fluorite-type CoSi2 [Fm-3m], pressurized to 5 GPa; PBEsol; density of states within about 0.2 eV of the Fermi level: 0.329 states/eV per atom; mean Fermi velocity: 7.658 10⁵ m/s; Drude plasma energy (mean over directions): 6.554 eV; resistivity times mean free path, ρλ (mean over directions): 9.090 10⁻¹⁶ Ω m²; vs expt.: CoSi2 (Fm-3m) at ambient pressure: plasma energy = 5.8 eV (optical)
B2 MgLu; PBE; density of states within about 0.2 eV of the Fermi level: 1.069 states/eV per atom; mean Fermi velocity: 4.040 10⁵ m/s
Ba [Im-3m], at 1.5 GPa; PBE; density of states within about 0.2 eV of the Fermi level: 1.172 states/eV per atom; mean Fermi velocity: 4.272 10⁵ m/s; Drude plasma energy (mean over directions): 3.549 eV; resistivity times mean free path, ρλ (mean over directions): 18.35 10⁻¹⁶ Ω m²
Os [P63/mmc], at 1.5 GPa; PBE; density of states within about 0.2 eV of the Fermi level: 0.598 states/eV per atom; mean Fermi velocity: 7.717 10⁵ m/s; Drude plasma energy (mean over directions): 8.384 eV; Drude plasma energy (in the basal plane): 7.901 eV; Drude plasma energy (along c): 9.277 eV; resistivity times mean free path, ρλ (mean over directions): 5.575 10⁻¹⁶ Ω m²
B2 CaCd [Pm-3m]; AM05; density of states within about 0.2 eV of the Fermi level: 0.620 states/eV per atom; mean Fermi velocity: 7.256 10⁵ m/s
AlB2-type YB2, pressurized to 8 GPa; r2SCAN; density of states within about 0.2 eV of the Fermi level: 0.281 states/eV per atom; mean Fermi velocity: 6.574 10⁵ m/s
breithauptite (NiSb); LDA; density of states within about 0.2 eV of the Fermi level: 0.473 states/eV per atom; mean Fermi velocity: 6.431 10⁵ m/s
B2 CoGa [Pm-3m], on the lattice of CoAl; r2SCAN; density of states within about 0.2 eV of the Fermi level: 0.504 states/eV per atom; mean Fermi velocity: 4.311 10⁵ m/s; spin polarisation near the Fermi level: 47.24 %; largest spin moment on one atom: 0.452 μB; Drude plasma energy (mean over directions): 5.431 eV; resistivity times mean free path, ρλ (mean over directions): 9.076 10⁻¹⁶ Ω m²
tetragonal NbSiC [P4/nmm]; r2SCAN; density of states within about 0.2 eV of the Fermi level: 0.444 states/eV per atom
Pt, pressurized to 3 GPa; PBE; density of states within about 0.2 eV of the Fermi level: 1.862 states/eV per atom; mean Fermi velocity: 4.160 10⁵ m/s; Drude plasma energy (mean over directions): 8.622 eV; resistivity times mean free path, ρλ (mean over directions): 3.550 10⁻¹⁶ Ω m²; vs expt.: Pt (Fm-3m) at ambient pressure: plasma energy = 6.6 eV (300 K, infrared Drude fit)
cubic TlY [Pm-3m], constrained to the MgTl lattice; PBE; density of states within about 0.2 eV of the Fermi level: 0.661 states/eV per atom; mean Fermi velocity: 3.613 10⁵ m/s
Pd, (001) biaxial strain, ε = -2%; PBEsol; density of states within about 0.2 eV of the Fermi level: 2.068 states/eV per atom; mean Fermi velocity: 3.035 10⁵ m/s; Drude plasma energy (mean over directions): 7.640 eV; Drude plasma energy (in the basal plane): 7.682 eV; Drude plasma energy (along c): 7.556 eV; resistivity times mean free path, ρλ (mean over directions): 3.905 10⁻¹⁶ Ω m²; vs expt.: unstrained Pd (Fm-3m): plasma energy = 5.5 eV, plasma energy = 6.5 eV (crystalline, Drude range up to 0.16 eV, damping 0.16 eV, optical), plasma energy = 6.5 eV (crystalline, Drude fit)